Q: What does r²SCAN give for a freestanding (11$\bar{2}$0) thin film (t = 0.44 nm) of hexagonal TaN [P$\bar{6}$m2] (number of atomic layers N = 3) (remark: magnetic here, unlike the bulk, perhaps spuriously)?
A: The N(E$_F$) is 0.376 states/(eV atom).

Q: What does r²SCAN give for a free-standing 1.33 nm thick (100) film of Rh [Fm-3m] (7 atomic layers)?
A: The N(E$_F$) is 1.30 states/(eV atom).

Task: estimate the PBEsol result for randomly distributed O interstitials in tetragonal Al$_3$Ti [I4/mmm] (D0₂₂ structure, 6.2 defects per 100 lattice sites).
Answer: N(E$_F$) 0.46 states/(eV atom)

Q: What does LDA on PBEsol geometries give for randomly distributed O interstitials in orthorhombic RhSi [Pnma] (6.0 for every 100 atomic sites of the perfect crystal) (remark: many defects may have changed form on relaxing)?
A: The N(E$_F$) is 0.34 states/(eV atom).

Q: What does r²SCAN on PBEsol geometries give for nickel atoms randomly occupying silicon lattice sites in orthorhombic Ni$_2$Si [Pnma] (defect-to-lattice-site ratio 6.2:100, corresponding to 19% of the silicon positions)?
A: The N(E$_F$) is 0.59 states/(eV atom).

Task: estimate the PBEsol on rescaled r²SCAN geometries result for a freestanding NW (wire axis ∥ [100], D = 1.71 nm) of cubic NiAl [Pm$\bar{3}$m] (56-atom Al$_{28}$Ni$_{28}$ repeat unit).
Answer: N(E$_F$) 0.536 states/(eV atom)

Task: estimate the r²SCAN result for a free-standing 0.75 nm thick (100) film of RuAl [Pm-3m] (5 atomic layers, both faces Al-terminated).
Answer: N(E$_F$) 0.173 states/(eV atom)

Task: estimate the PBEsol result for silicon atoms randomly occupying tantalum lattice sites in trigonal Ta$_2$N [P$\bar{3}$m1] (defect-to-lattice-site ratio 12.1:100, corresponding to 18% of the tantalum positions) (remark: the lattice partly rebuilt itself on relaxing; a cell changed shape, which a film might not allow).
Answer: N(E$_F$) 0.40 states/(eV atom)

Task: estimate the RPBE on rescaled r²SCAN geometries result for a free-standing 0.43 nm diameter [110] nanowire of TaAs [I41md] (4 atoms per repeat, as Ta2As2).
Answer: N(E$_F$) 0.600 states/(eV atom)

Task: estimate the r²SCAN on PBEsol geometries result for randomly distributed B interstitials in cubic Ir [Fm$\bar{3}$m] (5.8 for every 100 atomic sites of the perfect crystal).
Answer: N(E$_F$) 0.87 states/(eV atom)

Q: What does PBEsol give for Nb lattice sites left vacant at random in hexagonal NbSi$_2$ [P6$_2$22] (defect-to-lattice-site ratio 3.2:100, corresponding to 10% of the niobium positions)?
A: The N(E$_F$) is 0.30 states/(eV atom).

Task: estimate the PBEsol result for randomly placed interstitial N atoms in CoSi [P213] (12.0 per 100 lattice sites) (remark: run without spin, though such a defect may be magnetic; not fully relaxed).
Answer: N(E$_F$) 0.40 states/(eV atom)